reactant complex of the gas-phase ligand exchange Hf(N(CH3)2)3Cp + AlCl3 → Hf(N(CH3)2)3Cl + AlCpCl2, singlet spin state by ωB97X-D3(BJ) => Hf-C distance (bond that the reaction breaks) 2.49 Å, Hf-C Mayer bond order (bond that the reaction breaks) 1.86, Al-Cl distance (bond that the reaction breaks) 2.18 Å, Al-Cl Mayer bond order (bond that the reaction breaks) 0.86, Hf-Cl distance (bond that the reaction forms) 2.83 Å, Hf-Cl Mayer bond order (bond that the reaction forms) 0.37
post-reaction complex of the ligand exchange HfI$_4$ + In(CH$_3$)$_3$ → Hf(CH$_3$)I$_3$ + In(CH$_3$)$_2$I in the gas phase, singlet spin state by ωB97X-D3(BJ) => Hf-I distance (bond that the reaction breaks) 2.87 Å, Hf-I Mayer bond order (bond that the reaction breaks) 0.68, In-C distance (bond that the reaction breaks) 4.53 Å, In-C Mayer bond order (bond that the reaction breaks) 0.00, Hf-C distance (bond that the reaction forms) 2.16 Å, Hf-C Mayer bond order (bond that the reaction forms) 1.21
molybdenum (Mo) in #229, pair of substitutional ruthenium atoms on the Mo sublattice, supercell, N$_{sites}$ = 108 by PBEsol on rescaled r2SCAN geometries (remark: the same calculation in r2SCAN missed its lab check on indium's pairs in Cu and Ag) => binding energy (of the most stable configuration found, positive if they attract) 0.102 eV
purple plague (AuAl$_2$) in #225, Cr incorporated on the Au sublattice by r²SCAN => Bader charge of Cr -1.03 e, magnetic moment of Cr 3.54 μB, relaxation volume 3.1 Å³, shortest Cr-Al distance 2.62 Å
HZO (HfZrO$_4$) in #7, Y–Ga complex (Y$_{Hf}$–Ga$_{Hf}$), polar orthorhombic phase, Hf and Zr in alternate (001) planes, charge -1, spin 1/2, about C1 symmetry, nucleus: Zr with 7 O at 2.02 to 2.27 Å, 2.27 Å from the atom with the most spin by HSE06 (remark: a lower, rearranged state exists) => quadrupole coupling eQVzz/h of ⁹¹Zr -35.1 MHz, field-gradient asymmetry η 0.74, net spin on the atom (in its Voronoi cell) -0.009 electrons, net s spin on the atom (in its PAW sphere) -0.002 electrons, net d spin on the atom (in its PAW sphere) -0.006 electrons
gaseous MnOCl, name: chlorooxomanganese by binary-encounter-Bethe (BEB) theory on G0W0 levels//ωB97X-D3(BJ) (remark: not checked against measurements; spin-contaminated) => total electron-impact ionization cross section at 100 eV 8.34 Å², total electron-impact ionization cross section at 200 eV 7.03 Å², total electron-impact ionization cross section at 500 eV 4.39 Å², total electron-impact ionization cross section at 1000 eV 2.74 Å²
periclase (magnesium oxide), Ti–N complex (Ti$_{Mg}$–N$_{O}$), charge 0, spin 1/2, about C4v symmetry, nucleus: O with 5 Mg at 2.12 to 2.14 Å and 1 Ti at 2.20 Å, 2.2 Å from the atom with the most spin by DD-PBE0 on HSE06 geometries => isotropic ¹⁷O hyperfine coupling a 0.21 MHz, axial ¹⁷O hyperfine coupling b (A∥ = a + 2b) -0.48 MHz, quadrupole coupling eQVzz/h of ¹⁷O -0.20 MHz, net spin on the atom (in its Voronoi cell) -0.001 electrons
monoclinic HfO$_2$(-111) hydroxylated to 2.3 bridged and 2.3 terminal OH groups/nm², O atom (in C10H14IrO4; bonded to C and Ir, and to Hf of the surface) of the adsorbed product of the step O-H* + Ir(acac)3 → O-Ir(acac)2* + Hacac, adsorbed at an areal density of 0.76/nm² by HSE06 ΔSCF on r2SCAN+rVV10 geometries (remark: not checked against measurements; the product may have lower forms) => core-level O 1s binding-energy shift (relative to O bonded to C and Ir in gaseous Ir(acac)3) 0.83 eV